Computed values

Calculations on neutral O in an interstitial position in SnTiS4 [P3m1] (24-atom supercell, elemental reference states) with MACE-MPA-0+D3(BJ) (machine-learned potential) yield a formation energy of -1.2 eV. Calculations on MoTiSr3O8 [R3m] with PET-MAD-S 1.6 (machine-learned potential) yield a volume of 15 Å³/atom. With r2SCAN meta-GGA, we obtain for a sheet of ZrSe3 [P21/m] (2 layers) an ionization potential of 5.5 eV. Calculations on Nb2W2Mo [Cm] with DFT-LDA yield a density of states within about 0.4 eV of the Fermi level of 0.559 states/eV per atom. Calculations on tetragonal hafnia(100) surface (film 10.7 angstroms in thickness) with r2SCAN meta-GGA (remark: doubtful: it includes the strain energy of another functional's geometry) yield a surface energy of 1.3 J/m2. Calculations on a 2D sheet of Pt3TeSSe4 with rev-vdW-DF2 yield a formation energy of -0.3 eV/atom. With PBE+D3(BJ), we obtain for Zn2HgSe3(100) surface [Imm2] (film 4.1 angstroms in thickness) a computed band gap of 1.9 eV. With GFN1-xTB (tight binding), we obtain for As substituting for Se (site 2 of 3) in ZrPt2Se6 [P-3m1] (1 in 24) a density of states within about 0.4 eV of the Fermi level of 0.592 states/eV per atom.